Computed values

1. C14H16O2 [No. 4]: r2SCAN+rVV10 CBM effective mass 8.60 m_e
2. Nd2As4O9 [No. 2]: DFT-r2SCAN CBM effective mass 2.10 m_e
3. SmSBr [No. 59]: r2SCAN+rVV10 CBM effective mass 0.83 m_e
4. strontium copper tin oxide (SrCu3Sn4O12) [No. 204]: DFT-r2SCAN CBM effective mass 5.50 m_e
5. BiO(IO3) [Pca21]: r2SCAN+rVV10 CBM effective mass 0.49 m_e
6. C17H12ClNO2 [P-1]: r2SCAN+rVV10 CBM effective mass 7.30 m_e
7. cesium rubidium uranium chloride (Cs2RbUCl6) [No. 59]: r2SCAN+U CBM effective mass 0.53 m_e
8. RaZnO2 [P3121]: DFT-r2SCAN CBM effective mass 0.31 m_e
9. lutetium bismuth oxide (LuBiO3) [No. 15]: DFT-r2SCAN CBM effective mass 0.64 m_e
10. thallium neodymium actinium telluride (Tl3NdAc2Te6) [No. 12]: r2SCAN+rVV10 CBM effective mass 0.59 m_e
11. HgInAlTe2Se2 [No. 1]: r2SCAN+rVV10 CBM effective mass 0.16 m_e
12. potassium mercury zinc fluoride (K3Hg2ZnF9) [No. 164]: DFT-r2SCAN CBM effective mass 0.44 m_e